Q: What does r²SCAN give for a lithium atom occupying a germanium lattice site (Li_Ge) in tetragonal Zr3GeO8 (I-42m) (1 out of 4)?
A: The substitution energy is 7.18 eV.

Q: What does SevenNet-0 (machine-learned potential) give for a praseodymium atom occupying a cerium lattice site (Pr_Ce) in ceria (CeO2) (1 out of 16)?
A: The substitution energy is 1.85 eV.

Q: What does r²SCAN give for Mg substituting for Ru in RuAl2 (I4/mmm) (1 in 9)?
A: The substitution energy is 3.00 eV.

Q: What does r²SCAN+rVV10 give for Fe substituting for Mn in MnIr3 (I4/mmm) (1 in 8)?
A: The substitution energy is 0.72 eV.

Q: What does r²SCAN give for In substituting for Ti in TiSnS4 (I-4) (1 in 5)?
A: The substitution energy is 3.36 eV.

Q: What does r²SCAN give for a platinum atom occupying a germanium lattice site (Pt_Ge) in cubic Cr3Ge (Pm-3n) (1 out of 8)?
A: The substitution energy is 0.52 eV.

Q: What does PET-OMat-S (machine-learned potential) give for a lead atom occupying an indium lattice site (Pb_In) in monoclinic Al2InAs3 (Cc) (1 out of 8)?
A: The substitution energy is 1.09 eV.

Task: estimate the r²SCAN result for a lutetium atom occupying a platinum lattice site (Lu_Pt) in CaF2-type Al2Pt (1 out of 16).
Answer: substitution energy 3.38 eV

Task: estimate the GGA-PBEsol result for a hafnium atom occupying a vanadium lattice site (Hf_V) in rhombohedral Al2VB2O7 (R32) (1 out of 4).
Answer: substitution energy 0.50 eV

Task: estimate the GGA-PBEsol result for a selenium atom occupying a phosphorus lattice site (Se_P) in triclinic Sc6P2S3O (P-1) (1 out of 6).
Answer: substitution energy 0.05 eV

Task: estimate the GGA-PBEsol result for Pb substituting for P in a sheet of LiAlP2S6 (1 in 8).
Answer: substitution energy 3.07 eV

Q: What does SevenNet-0 (machine-learned potential) give for a mercury atom occupying an indium lattice site (Hg_In) (next to 4 As) in monoclinic Al5In2P2As5 (Cm) (1 out of 6)?
A: The substitution energy is 0.76 eV.

Q: What does r²SCAN+D3(BJ)+SOC give for a tin atom occupying an antimony lattice site (Sn_Sb) in hexagonal ordered ScAs0.5Sb0.5 (P6_3/mmc) (1 out of 8) (remark: doubtful: it includes the strain energy of another functional's geometry)?
A: The substitution energy is 1.35 eV.

Task: estimate the r²SCAN+SOC result for a silicon atom occupying an antimony lattice site (Si_Sb) in tetragonal Sn3Mg4Ba2Sb (P-4m2) (1 out of 4) (remark: doubtful: it includes the strain energy of another functional's geometry).
Answer: substitution energy 1.21 eV

Task: estimate the optB88-vdW result for a molybdenum atom occupying a tungsten lattice site (Mo_W) (site 1 of 3) in monoclinic W3NbSe6Te2 (Pm) (1 out of 6) (remark: doubtful: it includes the strain energy of another functional's geometry).
Answer: substitution energy -0.40 eV

Task: estimate the GGA-PBEsol result for a lead atom occupying an arsenic lattice site (Pb_As) in trigonal Ni2LaBaAs2 (P-3m1) (1 out of 8).
Answer: substitution energy 2.16 eV